Simulation summary

We ran hybrid DFT (HSE06) on a neutral native Ir interstitial (Ir_i) in disodium hexafluoroiridate [P-31m] (27-atom cell, from the pure elements) (remark: doubtful: it includes the strain energy of another functional's geometry) and found that its defect formation enthalpy ΔH_f is 1.7 eV.
We ran DFT (LDA) on the In2Ga2S5Se(100) surface [C2] (4.6 Å film) and found that its electron affinity χ is 5.5 eV.